First-principles data

reaction Ru(PhEt)(chd)* → Ru(PhEt)* + chd* on Ru(10-11), PhEt: ethylbenzene, chd: 1,3-cyclohexadiene; RPBE//rev-vdW-DF2 (remark: an adsorbed state has a lower form, perhaps behind a barrier; only an estimate, as no saddle converged); activation energy (Ea) relative to the adsorbed reactant state 3.21 eV
the reaction cyclo[C(CC)CHCHCHCH]* → cyclo[C(CC)CCHCHCH]* + H* on Al/Ru-terminated RuAl(110); RPBE//rev-vdW-DF2; activation energy (Ea) relative to the adsorbed reactant state 0.54 eV
dissociation of adsorbed HCOOH into adsorbed COOH and H on CH₂CHCH₂-precovered Ir(211) (1.8 CH₂CHCH₂ per nm²), slab cell with a surface area of 1.09 nm²; r2SCAN+rVV10//rev-vdW-DF2 (remark: the same calculation in rev-vdW-DF2 missed its lab check on clean surfaces' barriers); activation energy (Ea) relative to the adsorbed reactant state 0.12 eV; reverse barrier referenced to the products adsorbed separately 1.14 eV
the reaction Ni(iPr-dad)* → Ni* + iPr-dad* on Ni/Si-terminated NiSi(111), iPr-dad: 1,4-diisopropyl-1,4-diazabutadiene; r2SCAN+rVV10//rev-vdW-DF2 (remark: the same calculation in rev-vdW-DF2 missed its lab check; the saddle has no imaginary mode on a rigid slab); activation energy (Ea) relative to the adsorbed reactant state 0.99 eV
the reaction CH3CHC* → CH2CHC* + H* on Rh(100); r2SCAN+rVV10//rev-vdW-DF2 (remark: the same calculation in rev-vdW-DF2 missed its lab check); activation energy (Ea) relative to the adsorbed reactant state 0.47 eV
reaction cyclo[CH2CH2CH2CHCH]* → cyclo[CH2CH2CHCHCH]* + H* on Mo/N-terminated β-Mo2N(001); optB88-vdW//rev-vdW-DF2 (remark: the same calculation in rev-vdW-DF2 missed its lab check); activation energy (Ea) relative to the adsorbed reactant state 0.42 eV; apparent activation energy relative to the gas-phase reactant -1.23 eV
the reaction CF2CCHCCF* → CCCHCCF2* + F* on Al/Cu-terminated θ-CuAl2(101); optB88-vdW//rev-vdW-DF2 (remark: the same calculation in rev-vdW-DF2 missed its lab check; the surface itself rearranges); activation energy (Ea) relative to the adsorbed reactant state 0.70 eV; apparent activation energy relative to the gas-phase reactant -3.26 eV
SiH₃Cl* → SiH₂Cl* + H* on the Si-terminated Mo₃Si(110) surface with 3.7 N(CH₃)₂/nm² preadsorbed, slab cell with a surface area of 1.35 nm²; r2SCAN+rVV10//rev-vdW-DF2 (remark: the same calculation in rev-vdW-DF2 missed its lab check on clean surfaces' barriers; an adsorbed state may be short-lived; the layer rearranges into a higher form than its reference, and a lower one may exist; the search may have missed a lower arrangement of the layer); activation energy (Ea) relative to the adsorbed reactant state 0.29 eV
the reaction W(CH3)6* → W(CH3)5* + CH3* on Si-terminated tetragonal WSi2(112) precovered with 4.8 I per nm², 1.24 nm² cell; RPBE//rev-vdW-DF2 (remark: the barrier may be too high, as the path starts above the reactants' lowest state; the surface itself rearranges; the layer rearranges into a higher form than its reference, and a lower one may exist; the path may rise further; only an estimate, as no saddle converged; the reactant is unbound in this method, so this means little); activation energy (Ea) relative to the adsorbed reactant state 2.02 eV
the reaction MoO2(acac)2* → MoO2(acac)* + acac* on Mo(321) precovered with 7.8 O per nm², 1.67 nm² cell, acac: acetylacetonate; r2SCAN+rVV10//rev-vdW-DF2 (remark: the same calculation in rev-vdW-DF2 missed its lab check on clean surfaces' barriers; DFT didn't follow the whole path); activation energy (Ea) relative to the adsorbed reactant state 1.15 eV; apparent activation energy relative to the gas-phase reactant -3.19 eV
splitting of CHNH₂* into NH₂* and CH* on the NiAl(100) surface with aluminum as the outermost layer; rev-vdW-DF2 (remark: this method missed its lab check); activation energy (Ea) relative to the adsorbed reactant state 0.90 eV
the reaction Co(iPr-amd)2* → Co(CH3CH(CH3)NC(CH3)NC(CH3)CH3)(iPr-amd)* + H* on Co/Si-terminated CoSi(100) precovered with 10.2 H per nm², 1.56 nm² cell, iPr-amd: N,N'-diisopropylacetamidinate; rev-vdW-DF2 (remark: this method missed its lab check on clean surfaces' barriers; close to its periodic image, so may depend on the cell's size; the barrier may be far too high, as the path may not begin at the reactant's lowest pose); activation energy (Ea) relative to the adsorbed reactant state 0.92 eV
reaction Sc(N(CH3)2)3* → Sc(N(CH3)2)2* + N(CH3)2* on Al/Sc-terminated Al3Sc(111) precovered with 3.4 CH3CH(CH2)CH3 per nm², slab cell with a surface area of 2.03 nm²; r2SCAN+rVV10//rev-vdW-DF2 (remark: the same calculation in rev-vdW-DF2 missed its lab check on clean surfaces' barriers; the saddle has no imaginary mode on a rigid slab); activation energy (Ea) relative to the adsorbed reactant state 1.19 eV; apparent activation energy relative to the gas-phase reactant 0.32 eV
decomposition of chemisorbed or physisorbed CH₃CH₂CH₂CH to surface-bound CH₃CH₂CH₂C and H on Co/Si-terminated CoSi₂(110); RPBE//rev-vdW-DF2; activation energy (Ea) relative to the adsorbed reactant state 1.38 eV
AlH₂(N(CH₃)₃)(ads) → AlH(N(CH₃)₃)(ads) + H(ads) on Pt(111); rev-vdW-DF2 (remark: this method missed its lab check; a pose with a barely broken bond is lower; the path may rise further; only an estimate, as no saddle converged); activation energy (Ea) relative to the adsorbed reactant state 0.17 eV
reaction Al(CH3CH(CH2)CH3)F2* → Al(CH3CH(CH2)CH3)F* + F* on Al-terminated D023-ZrAl3(110); optB88-vdW//rev-vdW-DF2 (remark: the same calculation in rev-vdW-DF2 missed its lab check); activation energy (Ea) relative to the adsorbed reactant state 0.47 eV; apparent activation energy relative to the gas-phase reactant -1.73 eV
SiIOCH(CH₃)₂* → CH₃CH(CH₃)O* + SiI* on the Si-terminated C49-TiSi₂(021) surface (a < c < b); RPBE//rev-vdW-DF2; activation energy (Ea) relative to the adsorbed reactant state 0.59 eV
loss of one Cl from surface-bound AlCpCl2, with AlCpCl and Cl both left adsorbed, on Al/Co-terminated CoAl(110); rev-vdW-DF2 (remark: this method missed its lab check; an adsorbate's ring lies on the surface, and has nearly left its metal); activation energy (Ea) relative to the adsorbed reactant state 0.07 eV
elementary step AlHI* + * → AlH* + I* on Ni₂Al₃(10-11) with Al termination; optB88-vdW//rev-vdW-DF2 (remark: the same calculation in rev-vdW-DF2 missed its lab check; the saddle has no imaginary mode on a rigid slab); activation energy (Ea) relative to the adsorbed reactant state 0.19 eV
the reaction Al(CH3CH(CH2)CH3)2(dmap)* → Al(CH3CH(CH2)CH3)(dmap)* + CH3CH(CH2)CH3* on Al/Cu-terminated η2-CuAl(001) (axes b < c < a), dmap: 1-dimethylamino-2-propoxide; RPBE//rev-vdW-DF2; activation energy (Ea) relative to the adsorbed reactant state 0.20 eV; apparent activation energy relative to the gas-phase reactant 0.09 eV
elementary step SiClF₃* + * → SiClF₂* + F* on Mo₅Si₃(110) with Si termination; RPBE//rev-vdW-DF2 (remark: DFT didn't follow the whole path; the reactant is unbound in this method, so this means little); activation energy (Ea) relative to the adsorbed reactant state 1.07 eV
reaction Ni(tmeda)Cl2* → Ni(CH3N(CH3)CH2CHN(CH3)CH3)Cl2* + H* on Ni(111), tmeda: tetramethylethylenediamine; RPBE//rev-vdW-DF2 (remark: may be bound too weakly, as this method favours another spin; the barrier may be far too high, as the path may not begin at the reactant's lowest pose; it probably has a faster way to split; only an estimate, as no saddle converged); activation energy (Ea) relative to the adsorbed reactant state 2.15 eV; apparent activation energy relative to the gas-phase reactant 1.95 eV
the reaction CoO(EtCp)* → Co(EtCp)* + O* on Co(0001); r2SCAN+rVV10//rev-vdW-DF2 (remark: the same calculation in rev-vdW-DF2 missed its lab check; its magnetic state may differ from rev-vdW-DF2's); activation energy (Ea) relative to the adsorbed reactant state 0.62 eV
reaction MoH2Cp2* → MoHCp2* + H* on Si-terminated tetragonal MoSi2(112) precovered with 3.6 N(CH3)2 per nm², slab cell with a surface area of 1.65 nm²; RPBE//rev-vdW-DF2 (remark: the reactant is unbound in this method, so this means little); activation energy (Ea) relative to the adsorbed reactant state 1.06 eV